First-principles data

amorphous InGaZnO4, 24 Ga atoms, defect-free, quenched sample 4 by HSE06 on r2SCAN geometries (remark: such values missed their lab check; a learned potential made the glass) -> mean absolute C_Q(⁷¹Ga) (all sites) 16.7 MHz, average magnitude of C_Q(⁷¹Ga) for the 17 Ga atoms bonded to 4 O 18.3 MHz, average magnitude of C_Q(⁷¹Ga) for the 5 Ga atoms bonded to 5 O 13.7 MHz